Computed values

compound  space group  method  largest spin moment on one atom [μB]
Ba5Ni5Sb  P-6m2  PBE  0.000